{"compound": "MgO", "space_group": "Fm-3m", "system": "Li on Mg's site next to Li on Mg's site, charge 0, spin 1, about D2h symmetry, nucleus: Mg with 6 O at 2.07 to 2.12 Å, 2.12 Å from the atom with the most spin, mean of 4 alike", "method": "r2SCAN on HSE06 geometries", "remark": "HSE06, which gave the structure, may spread the hole too far", "²⁵Mg quadrupolar coupling constant C_Q [MHz]": 1.72, "N↑ − N↓ in the atom's Voronoi cell [electrons]": -0.006}
{"compound": "ferroelectric orthorhombic HfO2", "system": "Si–Mg complex (SiHf–MgHf), charge -3, spin 1/2, about C1 symmetry, nucleus: Mg with 6 O at 2.11 to 2.27 Å, part of the defect, 3.19 Å from the atom with the most spin", "method": "HSE06 hybrid DFT", "remark": "the electron may be partly the host's own; the sign means little, as η is near 1", "²⁵Mg quadrupolar coupling constant C_Q [MHz]": 4.41, "EFG asymmetry parameter η": 0.95}